With HSE06, we obtain for Br8CsFe2K (P-1, #2) a calculated smallest direct gap of 3.04 eV.
Calculations on BaHPSr (Amm2, #38) with r2SCAN+rVV10 yield a hole effective mass along b of 0.30 mₑ, a m_h* along a of 1.1 mₑ and a hole effective mass along the c axis of 1.2 mₑ.